{"formula": "FeNi2B", "sg": "Pnma", "case": "+1.5% biaxial strain in the (001) plane", "xc": "PBEsol+SOC", "density of states within about 0.4 eV of the Fermi energy [states/eV per atom]": 0.794, "highest spin moment of any atom [μB]": 2.312, "largest magnitude of the atomic orbital moment μL [μB]": 0.059}
{"formula": "Ba4Zn6TlInSn8", "sg": "I-42m, #121", "xc": "HSE03", "remark": "doubtful", "density of states within about 0.4 eV of the Fermi energy [states/eV per atom]": 0.212}
{"formula": "Mo2WPt6Cu3", "sg": "Cmmm, #65", "case": "biaxially strained by -1% in the (001) plane", "xc": "r2SCAN+SOC", "density of states within about 0.4 eV of the Fermi energy [states/eV per atom]": 0.519}
{"formula": "Cu6MgGe", "sg": "Cmmm", "case": "Cmmm order", "xc": "DFT (LDA)", "density of states within about 0.4 eV of the Fermi energy [states/eV per atom]": 0.255}
{"formula": "Ca3Cr2O7", "sg": "I4/mmm", "xc": "r2SCAN+rVV10", "remark": "not the ground state", "density of states within about 0.4 eV of the Fermi energy [states/eV per atom]": 0.386, "spin polarization near the Fermi level [%]": 99.88, "highest spin moment of any atom [μB]": 1.935}
{"formula": "cubic rhenium trioxide", "xc": "DFT (r2SCAN)", "density of states within about 0.4 eV of the Fermi energy [states/eV per atom]": 0.218, "VRH shear modulus G [GPa]": 133.3, "E_Hill [GPa]": 341.4, "ν_VRH": 0.281, "isotropic aggregate VP [km/s]": 7.746, "aggregate shear-wave velocity VS [km/s]": 4.277, "observed": "shear modulus 110.4 GPa (cubic, 300 K, Hill average from single-crystal elastic constants, ultrasonic pulse), Poisson's ratio 0.212 (cubic, 300 K, Hill average from single-crystal elastic constants, ultrasonic pulse)"}
{"formula": "Ba5Ga5Sn", "sg": "P-6m2, #187", "case": "biaxially strained by +2.4% in the (0001) plane", "xc": "DFT (r2SCAN)", "density of states within about 0.4 eV of the Fermi energy [states/eV per atom]": 0.349, "energy relative to the unstrained structure [meV per atom]": 7.291, "average in-plane stress (tensile positive) [GPa]": 1.303}
{"formula": "LaMnAl6", "sg": "P4/mmm", "case": "no spin", "xc": "DFT (LDA)", "density of states within about 0.4 eV of the Fermi energy [states/eV per atom]": 0.774, "energy relative to the FM-initialized state [meV per Mn atom]": 64.03}
{"formula": "Bi2Sn3P6", "sg": "R3m, #160", "xc": "rSCAN", "density of states within about 0.4 eV of the Fermi energy [states/eV per atom]": 0.253}
{"formula": "AuZnAs", "sg": "F-43m, #216", "xc": "AM05", "density of states within about 0.4 eV of the Fermi energy [states/eV per atom]": 0.297}
{"formula": "CaY2Au2AgIn3", "sg": "Imm2, #44", "xc": "DFT-PBEsol", "density of states within about 0.4 eV of the Fermi energy [states/eV per atom]": 0.443, "energy difference ΔE with respect to the Amm2 ordered configuration [meV per atom]": -2.347}
{"formula": "Co6Zn3Al2Ga", "sg": "Cmmm, #65", "xc": "DFT (r2SCAN)", "density of states within about 0.4 eV of the Fermi energy [states/eV per atom]": 0.617}
{"formula": "PtSiGe", "sg": "I-4", "xc": "DFT (LDA)", "density of states within about 0.4 eV of the Fermi energy [states/eV per atom]": 0.345}
{"formula": "Ba2CoPtN", "sg": "P4/mmm, #123", "xc": "HISS", "density of states within about 0.4 eV of the Fermi energy [states/eV per atom]": 0.051, "highest spin moment of any atom [μB]": 1.775}
{"formula": "Ti5Ru6", "sg": "Immm", "case": "+1% biaxial strain in the (100) plane", "xc": "DFT (r2SCAN)", "density of states within about 0.4 eV of the Fermi energy [states/eV per atom]": 0.661, "energy relative to the unstrained structure [meV per atom]": 2.483, "average in-plane stress (tensile positive) [GPa]": 3.029}
{"formula": "ordered PtS0.2Se1.6Te0.2", "sg": "P3m1, #156", "case": "biaxially strained by +1% in the (0001) plane", "xc": "r2SCAN+D3(BJ)", "density of states within about 0.4 eV of the Fermi energy [states/eV per atom]": 0.278, "energy relative to the unstrained structure [meV per atom]": 2.349, "average in-plane stress (tensile positive) [GPa]": 1.659}
{"formula": "Hf5Ga3", "sg": "P63/mcm, #193", "case": "biaxially strained by -0.8% in the (0001) plane", "xc": "optB88-vdW", "density of states within about 0.4 eV of the Fermi energy [states/eV per atom]": 0.707}
{"formula": "In5GaN5As", "sg": "P3m1, #156", "xc": "vdW-DF-cx", "density of states within about 0.4 eV of the Fermi energy [states/eV per atom]": 0.111}
{"formula": "La3Fe2N6", "sg": "I4/mmm, #139", "case": "in the unit cell of La3V2N6", "xc": "DFT (r2SCAN)", "density of states within about 0.4 eV of the Fermi energy [states/eV per atom]": 0.337, "spin polarization near the Fermi level [%]": 15.82, "highest spin moment of any atom [μB]": 2.687}
{"formula": "In8C4S2TeSe", "sg": "Imm2", "xc": "SG4", "density of states within about 0.4 eV of the Fermi energy [states/eV per atom]": 0.249}
{"formula": "ordered SnS1.2Te0.8", "sg": "P3m1, #156", "xc": "r2SCAN+rVV10", "density of states within about 0.4 eV of the Fermi energy [states/eV per atom]": 0.248}
{"formula": "Ni2AgS4", "sg": "P2/m, #10", "xc": "DFT (r2SCAN)", "density of states within about 0.4 eV of the Fermi energy [states/eV per atom]": 0.341}
{"formula": "AuAgSn4", "sg": "P4/mmm, #123", "xc": "DFT (r2SCAN)", "density of states within about 0.4 eV of the Fermi energy [states/eV per atom]": 0.478, "energy difference ΔE with respect to the Imma phase [meV per atom]": 5.21}
{"formula": "ordered Hf0.25Zr0.75CoPtIn", "sg": "P-43m, #215", "case": "up-up-down-down spin configuration", "xc": "mBEEF", "density of states within about 0.4 eV of the Fermi energy [states/eV per atom]": 0.266, "highest spin moment of any atom [μB]": 1.783}